Computed values

## monoclinic Se8Sn2TaV in P2/m, Te on the Se site (next to 1 Sn and 2 Ta), sublattice concentration 1/16
rVV10 results
substitutional energy: 0.4 eV

## rhombohedral AsInSeZn in R3m, Ga on the Zn site, sublattice concentration 1/7
r2SCAN meta-GGA results
substitutional energy: 1.2 eV

## orthorhombic Cd7S3Se2Te2 in Imm2, Sb on the Te site, sublattice concentration 1/4
r²SCAN+D3(BJ)-ATM results
remark: doubtful: it includes the strain energy of another functional's geometry
substitutional energy: 1.7 eV

## tetragonal KLi2NaS2 in P4mm, Sr on the K site, sublattice concentration 1/4
GGA-PBEsol results
substitutional energy: 0.4 eV

## MgHgZn2S4 in I-42m, Se substituting for S, 1 in 16
optB88-vdW results
remark: doubtful: it includes the strain energy of another functional's geometry
substitutional energy: 0.5 eV

## triclinic AlPS3Se in P1, Co on the Al site, sublattice concentration 1/6
r2SCAN meta-GGA results
substitutional energy: 2.6 eV

## Sr6PtNi in P-31c, Pd substituting for Pt, 1 in 4
GGA-PBEsol results
substitutional energy: 0.7 eV

## tetragonal AsBiCs2Sr2 in P4mm, Te on the Bi site, sublattice concentration 1/4
HSE06 hybrid DFT results
substitutional energy: -0.7 eV

## Pd6BBi2 in Fm-3m, Ge substituting for Bi, 1 in 8
GGA-PBEsol results
remark: doubtful
substitutional energy: 0.1 eV

## monoclinic Ge3Si5Ti3Zr in P2, In on the Ge site (next to 2 Ge, 3 Si, 3 Ti and 2 Zr), sublattice concentration 1/9
r2SCAN meta-GGA results
substitutional energy: 1.3 eV

## cubic AlCo2Fe in Fm-3m, Ge on the Al site, sublattice concentration 1/8
DFT-LDA results
remark: doubtful: it includes the strain energy of another functional's geometry
substitutional energy: 0.5 eV

## stannite-type Cu2Se4SnZn, Pt on the Sn site, sublattice concentration 1/4
r²SCAN+rVV10 results
substitutional energy: 1.7 eV